DFT results

HSE06 predicts that Ge substituting for Y in cubic yttrium oxide (Ia-3) (charge 0, spin 1/2, on the Y site with 6 O at a mean 2.28 Å, about C3 symmetry, nucleus: Ge with 3 O at 1.89 Å, part of the defect and with the most spin) (remark: this charge is never the stable one) has a quadrupole coupling eQVzz/h of ⁷³Ge of 5.38 MHz, a field-gradient asymmetry η of 0.00, a net spin on the atom (in its Voronoi cell) of 0.475 electrons, a net s spin on the atom (in its PAW sphere) of 0.265 electrons, a net p spin on the atom (in its PAW sphere) of 0.121 electrons and a net d spin on the atom (in its PAW sphere) of 0.003 electrons.
DD-PBE0 on HSE06 geometries gives Sr substituting for Zr paired with Ge substituting for Zr in monoclinic zirconia (P2₁/c) (charge -1, spin 1/2, about C1 symmetry, nucleus: Ge with 6 O at 1.85 to 2.05 Å, part of the defect, 2.92 Å from the atom with the most spin) (remark: this charge is never the stable one) a quadrupole coupling eQVzz/h of ⁷³Ge of 8.90 MHz and a net spin on the atom (in its Voronoi cell) of -0.005 electrons.
r2SCAN on HSE06 geometries gives Al on Ge's site next to Al on Ge's site in alpha-quartz GeO2 (P3121) (charge -1, spin 1/2, about C1 symmetry, nucleus: Ge with 4 O at 1.70 to 1.75 Å, 4.35 Å from the atom with the most spin) a quadrupole coupling eQVzz/h of ⁷³Ge of 26.9 MHz and a net spin on the atom (in its Voronoi cell) of 0.000 electrons.
r2SCAN on HSE06 geometries predicts that Sn substituting for Si paired with Ge substituting for Si in low quartz (silica) (charge -1, spin 1/2, about C1 symmetry, nucleus: Ge with 4 O at 1.71 to 1.75 Å, part of the defect, 3.0 Å from the atom with the most spin) (remark: a lower, rearranged state exists) has a quadrupole coupling eQVzz/h of ⁷³Ge of 37.2 MHz and a net spin on the atom (in its Voronoi cell) of 0.014 electrons.
r2SCAN on HSE06 geometries predicts that Ge substituting for Al paired with Ca substituting for Al in sapphire (alumina) (charge +2, spin 1, about C1 symmetry, nucleus: Ge with 6 O at 1.87 to 1.93 Å, part of the defect, 5.3 Å from the atom with the most spin) has a quadrupole coupling eQVzz/h of ⁷³Ge of -3.67 MHz and a net spin on the atom (in its Voronoi cell) of 0.000 electrons.
r2SCAN on HSE06 geometries predicts that Mn substituting for Ga paired with Ge substituting for Ga in wurtzite gallium nitride (charge 0, spin 5/2, about C1 symmetry, nucleus: Ge with 4 N at 1.83 to 1.89 Å, part of the defect, 3.21 Å from the atom with the most spin) has a quadrupole coupling eQVzz/h of ⁷³Ge of 16.1 MHz and a net spin on the atom (in its Voronoi cell) of 0.013 electrons.